According to DFT-r2SCAN, AlCd2NaS4 in I-42m, tetragonal (fixed NaMg2AlS4 cell) has a static dielectric constant ε0 of 7.4. According to r2SCAN+D3(BJ), Mg4SiGeO8 in P3m1, trigonal has a static dielectric constant ε0 of 7.5.